Simulation summary

Within r2SCAN+rVV10, an inhibitor layer of (dimethylamino)trimethylsilane (bound by SiMe3(NMe2) → SiC5H14N* + ½ H2) on bare Cu(110) (1.08 nm² cell, 0.9 molecules per nm²) is found to have a surface coverage θ from the molecules' van der Waals radii of 0.40, a maximum pinhole diameter of 6.4 angstrom and a mean height of the topmost atoms of the molecules above the surface of 5.2 angstrom.

Within r2SCAN+rVV10, an inhibitor layer of 1-hexene (bound by BuCHCH2 + H* → C6H13*) on amorphous SiO2 with 4.1 OH per nm² (1.45 nm² cell, 0.7 molecules per nm²) (remark: one patch of a glass that a learned potential made; the slab has a lower form; this layer may not form) is found to have a surface coverage θ from the molecules' van der Waals radii of 0.26, a maximum pinhole diameter of 7.7 angstrom and a mean height of the topmost atoms of the molecules above the surface of 2.1 angstrom.

Within r2SCAN+rVV10, an inhibitor layer of pyrrole (bound by pyrrole → C4H4N* + ½ H2) on bare W(110) surface (inhibitor coverage 0.7 nm⁻² (molecules), 1.48 nm² cell) is found to have a surface coverage θ from the molecules' van der Waals radii of 0.19, a maximum pinhole diameter of 8.9 angstrom and a mean height of the topmost atoms of the molecules above the surface of 2.9 angstrom.

An inhibitor layer of diethyl sulfide (bound by Et2S → C2H5S* + C2H5*) on bare Mo(110) surface (inhibitor coverage 0.7 nm⁻² (molecules), 1.54 nm² cell) was studied in r2SCAN+rVV10, where its surface coverage θ from the molecules' van der Waals radii equals 0.24, its maximum pinhole diameter equals 8.1 angstrom and its mean height of the topmost atoms of the molecules above the surface equals 5.1 angstrom.

An inhibitor layer of aniline (bound by aniline + OH* → C6H6N* + H2O) on non-crystalline Al2O3 with 7.2 surface OH groups per square nanometer (inhibitor coverage 0.9 nm⁻² (molecules), 1.11 nm² cell) was studied in r2SCAN+rVV10 (remark: one patch of a glass that a learned potential made; the slab has a lower form), where its surface coverage θ from the molecules' van der Waals radii equals 0.34, its maximum pinhole diameter equals 7.4 angstrom and its mean height of the topmost atoms of the molecules above the surface equals 2.2 angstrom.

An inhibitor layer of trimethylamine (bound by NMe3 → NMe3*) on non-crystalline HfO2 with 6.7 surface OH groups per square nanometer (inhibitor coverage 0.8 nm⁻² (molecules), 1.19 nm² cell) was studied in r2SCAN+rVV10 (remark: one patch of a glass that a learned potential made; this layer may not form), where its surface coverage θ from the molecules' van der Waals radii equals 0.23, its maximum pinhole diameter equals 9.1 angstrom and its mean height of the topmost atoms of the molecules above the surface equals 1.7 angstrom.

Within r2SCAN+rVV10, an inhibitor layer of aniline (bound by aniline → C6H6N* + ½ H2) on bare Ru(0001) surface (inhibitor coverage 0.6 nm⁻² (molecules), 1.57 nm² cell) is found to have a surface coverage θ from the molecules' van der Waals radii of 0.25, a maximum pinhole diameter of 8.2 angstrom and a mean height of the topmost atoms of the molecules above the surface of 2.6 angstrom.

Within r2SCAN+rVV10, a full inhibitor layer of pyridine (bound by pyridine → pyridine*) on w-CoO(0001) with a bridging OH density of 5.7 × 10¹⁴ cm⁻² (Co native oxide model) (inhibitor coverage 2.8 nm⁻² (molecules), 1.40 nm² cell) (remark: this layer may not form) is found to have a surface coverage θ from the molecules' van der Waals radii of 0.60, a maximum pinhole diameter of 2.3 angstrom and a mean height of the topmost atoms of the molecules above the surface of 4.4 angstrom.